DFT results

According to RPBE//r²SCAN+rVV10, the reaction O-Si(SiCl3)Cl2* + H2O + H2O → O-Si(SiCl3)Cl(OH)* + HCl + H2O (co-reactant's ligand exchange; following O-H* + Si2Cl6 → O-Si(SiCl3)Cl2* + HCl; the grafted Si is bonded to one O of the surface; SiCl3 = trichlorosilyl) on α-cristobalite SiO₂(101) with 4.9 single Si-OH groups per nm² (1.63 nm² surface cell) (remark: not checked against measurements) has a co-adsorption energy of both molecules before reaction (negative if bound) of -0.54 eV, a reaction energy (from the separated reactants to the separated products) of -0.03 eV, a reaction energy (from the separated reactants to the separated products, at the best site found) of -0.14 eV, a reaction energy (from the separated reactants to the adsorbed products, before desorption) of -0.09 eV and a desorption energy of both gaseous products of 0.07 eV.